Simulation summary

Within DFT-LDA, the (010) CoHfSi surface in Pnma, #62 (7.6 Å film) (remark: doubtful: it includes the strain energy of another functional's geometry) is found to have a surface energy γ of 2.91 J m-2.
the (110) magnesium germanium nitride surface in I4̄2d, #122 (5.0 Å film) was studied in r2SCAN meta-GGA, where its surface energy γ equals 1.95 J m-2.
Within DFT (PBEsol), the (010) VNbTa₃ surface in C2/m, #12 (9.1 Å film) is found to have a surface energy γ of 2.52 J m-2.
the (101) Y₃Ge₂ surface in P4/mbm, #127 (7.3 Å film) was studied in r2SCAN meta-GGA, where its surface energy γ equals 1.44 J m-2.
Within optB88-vdW, the (110) Y₂SiS surface in I4₁/amd, #141 (9.9 Å film) (remark: doubtful: it includes the strain energy of another functional's geometry) is found to have a surface energy γ of 1.57 J m-2.
The (110) surface of Mg2Rh in I4/mmm (8.9 Å film) was studied in DFT (PBEsol), where its surface energy γ equals 1.47 J m-2.
Within SevenNet-0 (machine-learned potential), the (110) ordered CoGa₀.₇₅Al₀.₂₅ surface in P4/mmm, #123 (10.0 Å film) is found to have a surface energy γ of 1.54 J m-2.
the (100) Sn₂ZnY surface in P4/nmm, #129 (8.6 Å film) was studied in r2SCAN+SOC (remark: doubtful: it includes the strain energy of another functional's geometry), where its surface energy γ equals 0.90 J m-2.
Within r2SCAN meta-GGA, the (11-20) surface of RhCoNiAl3 in P3m1 (4.1 Å film) (remark: doubtful) is found to have a surface energy γ of 2.03 J m-2.
the (100) Al₂Pt₅Y surface in I4/mmm, #139 (6.1 Å film) was studied in HSE06 hybrid DFT (remark: doubtful: it includes the strain energy of another functional's geometry), where its surface energy γ equals 1.81 J m-2.
the (010) Pt₅Co surface in Cmmm, #65 (17.4 Å film) was studied in HSE06 hybrid DFT (remark: doubtful: it includes the strain energy of another functional's geometry), where its surface energy γ equals 1.94 J m-2.
The (110) surface of Cr3Si4 in I4/mmm (4.3 Å film) was studied in mBEEF (remark: doubtful: it includes the strain energy of another functional's geometry), where its surface energy γ equals 1.73 J m-2.
Within HSE06 hybrid DFT, the (001) NiNbB₂ surface in Pnma, #62 (12.2 Å film) (remark: doubtful: it includes the strain energy of another functional's geometry) is found to have a surface energy γ of 3.19 J m-2.
Within DFT-LDA, the (100) AgAuMg₂Ba surface in I4mm, #107 (8.9 Å film) (remark: doubtful: it includes the strain energy of another functional's geometry) is found to have a surface energy γ of 1.00 J m-2.
the (001) PtLaGe₂ surface in Cmcm, #63 (11.0 Å film) was studied in SG4 (remark: doubtful: it includes the strain energy of another functional's geometry), where its surface energy γ equals 1.16 J m-2.
The (10-10) surface of Sc3ZnAl3Si2 in P-62m (5.8 Å film) was studied in HISS (remark: doubtful: it includes the strain energy of another functional's geometry), where its surface energy γ equals 1.33 J m-2.
Within r2SCAN+D3(BJ)-ATM, the (010) ordered LiBr₀.₅I₀.₅ surface in Cm, #8 (8.6 Å film) (remark: doubtful: it includes the strain energy of another functional's geometry) is found to have a surface energy γ of 0.24 J m-2.
the (110) Sn₃Se₄ surface in C2/m, #12 (7.6 Å film) was studied in HSE06 hybrid DFT (remark: doubtful: it includes the strain energy of another functional's geometry), where its surface energy γ equals 0.18 J m-2.
Within optB88-vdW, the (100) NbHf₂TiO₈ surface in Cmmm, #65 (10.1 Å film) (remark: doubtful: it includes the strain energy of another functional's geometry) is found to have a surface energy γ of 1.31 J m-2.
the (010) InCuSrSe₃ surface in P2₁/m, #11 (4.0 Å film) was studied in PET-MAD-S 1.6+D3(BJ) (machine-learned potential), where its surface energy γ equals 0.50 J m-2.
Within HSE06 hybrid DFT, the (110) PdRb₂F₃Cl surface in Amm2, #38 (5.3 Å film) is found to have a surface energy γ of 0.21 J m-2.
Within HSE06 hybrid DFT, the (110) InPtMg surface in F4̄3m, #216 (13.4 Å film) (remark: doubtful: it includes the strain energy of another functional's geometry) is found to have a surface energy γ of 0.96 J m-2.
Within MACE-MPA-0 (machine-learned potential), the (112̄0) AuMn₂C surface in R3̄m, #166 (7.2 Å film) is found to have a surface energy γ of 1.92 J m-2.
Within SevenNet-l3i5 (machine-learned potential), the (100) PdPtCoV surface in I4̄m2, #119 (9.3 Å film) is found to have a surface energy γ of 1.97 J m-2.